Computed values

Calculations on the etch step (*Si)3SiF + H(g) → (*Si)2SiHF + *Si• (H• breaking the Si-Si back bond) on Si(111) whose top-layer Si atoms each carry one F (1.15 nm² cell) with HSE06-D3(BJ)//r2SCAN+rVV10 (remark: not checked against measurements) yield an adsorption energy before reaction (negative if bound) of -0.01 eV.